First-principles data

r²SCAN+rVV10 predicts that one Ar atom on free-standing graphene with a divacancy whose 4 rim atoms are replaced by O (at the TS for diffusion through the layer) has a greatest distance by which a membrane atom is displaced of 1.04 Å, a deformation energy E_def of the sheet of 3.14 eV and a total m_spin of 0.00 μB.